formula; space group; functional; result
Tl2Mo7O22; C2/c; r²SCAN; volume 15.0 Å³/atom
TiMn4Pd15; P4/mmm; r²SCAN; "nearest neighbours (Pd–Pd) 2.73 Å; nearest neighbours (Ti–Pd) 2.73 Å; nearest neighbours (Mn–Pd) 2.75 Å"
WMo4; I4/m; r²SCAN; "reflectance (450 nm) 60 %; reflectance (550 nm) 58 %; reflectance (633 nm) 59 %; reflectance (650 nm) 59 %"
Na2LiGaI4; P2/m; r²SCAN+rVV10; "field gradient Vzz (Li) 0.00 ×10²¹ V/m²; field gradient Vzz (Ga) -0.24 ×10²¹ V/m²; field gradient's asymmetry (Ga) 0.75; quadrupole coupling size (Ga) 1.00 MHz; highest NQR line (Ga) 0.546 MHz"
Li2BiPuO6; R-3; r²SCAN+U; "electrons per atom (filled shells, Bi 6s) 1.8; band centre from the valence band top (filled shells, Bi 6s) -8.03 eV; electrons per atom (filled shells, Bi 6p) 1.1; band centre from the valence band top (filled shells, Bi 6p) -4.05 eV; electrons per atom (filled shells, Pu 6d) 1.7; band centre from the valence band top (filled shells, Pu 6d) -3.84 eV"
Heusler Ru2HfSn; -; r²SCAN; "interband ε2 (0.5 eV) 9.5; interband ε2 (0.75 eV) 8.2; interband ε2 (1 eV) 7.7; interband ε2 (1.25 eV) 11; interband ε2 (1.5 eV) 19; interband ε2 (2 eV) 24"
K3NdSi2O7; P6_3/mcm; r²SCAN shifted to the HSE06 gap; "refractive index at 589 nm (across c) 1.62; refractive index at 589 nm (along c) 1.63"
C10H16O2; Cc; r²SCAN+rVV10; formation energy -0.26 eV/atom
Lu3Mn3Ga2Si; P-62m; r²SCAN; "reflectance (450 nm) 45 %; reflectance (550 nm) 52 %; reflectance (633 nm) 55 %; reflectance (650 nm) 55 %"
Nb3B4; Immm; r²SCAN; "colour CIELAB (L*) 76; colour CIELAB (a*) -1; colour CIELAB (b*) 1; colour CIELAB (C*) 1"
Ba2PmPaS6; P2_1/c; r²SCAN+rVV10; "mean Bader charge (Ba) 1.53 e; mean Bader charge (Pm) 1.95 e; mean Bader charge (Pa) 2.37 e; mean Bader charge (S) -1.23 e"
Rb2HgCl4; P21/m; r²SCAN+rVV10; "electron mass (along b) 0.62 m_e; electron mass (along c) 0.70 m_e; electron mass (normal to the bc plane) 0.81 m_e"
Cs3MgCd2Cl9; P-3m1; r²SCAN+rVV10; mean electron effective mass 0.33 m_e
Fe21O23; P1; r²SCAN+U shifted to the HSE06 gap; "refractive index at 589 nm (at 34° from c) 2.34; refractive index at 589 nm (at 27° from b) 2.36; refractive index at 589 nm (at 56° from a) 2.53"
BaBiSe3; P2_12_12_1; r²SCAN + SOC; "valence spin splitting 3 meV; conduction spin splitting 54 meV; conduction spin splitting coefficient α 0.61 eV Å"
Tl2CrZr2S6; C2/m; r²SCAN shifted to the HSE06 gap; "calculated onset above band gap 0.02 eV; onset of direct absorption at 10 per μm 1.12 eV; direct absorption at 589 nm 5.8 per μm; efficiency of an ideal solar cell 0.5 μm thick by direct absorption 29.7 %"